We ran transition-state theory on HSE06-D3(BJ)//r2SCAN+rVV10 on tetrakis(dimethylamido)hafnium adsorbed on a full inhibitor layer of pinacolborane (bound by HBpin + H* → BC6H12O2* + H2; 1.7 per nm²), less one molecule per cell, on non-crystalline Si3N4 with 4.3 surface NH2 and 4.3 surface NH per square nanometer (simulation cell cross-section 1.16 nm²) (remark: not checked against measurements; crowded by its periodic images; one patch of a glass that a learned potential made; the slab has a lower form; with estimated vibrations) and found that its Arrhenius E_des for intact molecular desorption at 250 °C is 1.25 eV, its lg(k_des/s⁻¹), molecular desorption, T = 150 °C is 9.9 and its lg(k_des/s⁻¹), molecular desorption, T = 250 °C is 12.7. When (cyclopentadienyl)tris(dimethylamido)hafnium adsorbed on a full inhibitor layer of aniline (bound by aniline → C6H6N* + ½ H2; 2.7 per nm²) on clean tungsten (110) surface (simulation cell cross-section 1.48 nm²) is calculated with transition-state theory on optB88-vdW//r2SCAN+rVV10 (remark: not checked against measurements; with estimated vibrations), the Arrhenius E_des for intact molecular desorption at 250 °C is 1.01 eV, the lg(k_des/s⁻¹), molecular desorption, T = 150 °C is 7.1, the lg(k_des/s⁻¹), molecular desorption, T = 250 °C is 9.4 and the lg(k_des/s⁻¹), molecular desorption, T = 350 °C is 11.0. When methoxo(methyl)bis(methylcyclopentadienyl)hafnium adsorbed on m-HfO2(-111) with surface chlorine in both bridging (6.9 nm⁻²) and terminal (2.3 nm⁻²) positions (simulation cell cross-section 1.31 nm²) is calculated with transition-state theory on HSE06-D3(BJ)//r2SCAN+rVV10 (remark: not checked against measurements; includes the strain of a crowded layer), the Arrhenius E_des for intact molecular desorption at 250 °C is 0.84 eV, the lg(k_des/s⁻¹), molecular desorption, T = 150 °C is 8.6, the lg(k_des/s⁻¹), molecular desorption, T = 250 °C is 10.6, the lg(k_des/s⁻¹), molecular desorption, T = 350 °C is 11.8 and the lg(k_des/s⁻¹), molecular desorption, T = 450 °C is 12.8. When Mo(CO)6 adsorbed on a full inhibitor layer of benzaldehyde (bound by benzaldehyde → benzaldehyde*; 2.2 per nm²) on bare TiN(100) surface (simulation cell cross-section 1.78 nm²) is calculated with transition-state theory on r2SCAN+rVV10 (remark: not checked against measurements; its electronic state is in doubt; with estimated vibrations), the Arrhenius E_des for intact molecular desorption at 250 °C is 0.77 eV, the log10 A (s⁻¹), molecular desorption, 250 °C is 18.9, the lg(k_des/s⁻¹), molecular desorption, T = 150 °C is 9.7, the lg(k_des/s⁻¹), molecular desorption, T = 250 °C is 11.5 and the lg(k_des/s⁻¹), molecular desorption, T = 350 °C is 12.6.